Ti3Co [Immm, #71], applied [100]–[001] shear of +3% by r²SCAN => lowest zone-centre optic mode frequency (negative when imaginary) 142.8 cm-1
In2Al [C2/m, #12] by r²SCAN => lowest zone-centre optic mode frequency (negative when imaginary) 33.53 cm-1
Rb3ClBr2 [P-3m1, #164] by HSE => lowest zone-centre optic mode frequency (negative when imaginary) 44.33 cm-1
zinc oxide, applied [0001]–[11-20] shear of +4.5% by GGA-PBEsol => lowest zone-centre optic mode frequency (negative when imaginary) 91.51 cm-1, direction-averaged lattice contribution to the thermal conductivity at 300 K 45.59 W m-1 K-1, κph(300 K) perpendicular to the c axis 43.73 W m-1 K-1, lattice contribution to the c-axis thermal conductivity at 300 K 49.30 W m-1 K-1, directionally averaged lattice thermal conductivity at 300 K without isotope scattering 50.59 W m-1 K-1 [experiment: unstrained ZnO (P63mc): thermal conductivity 60 W/(m K) (ceramic, 298 K, 0.5% porosity), thermal conductivity 54 W/(m K) (single crystal, along c, 300 K); unstrained ZnO (wurtzite, P63mc): thermal conductivity 60 W/(m K) (in the basal plane)]